DFT results

With r²SCAN, we obtain for Zn2Au2CaSr (space group P21/c) (2 + 2 superlattice) an avg. distance from Sr to its 16 NNs of 3.447 Å and an avg. distance from Ca to its 16 NNs of 3.403 Å.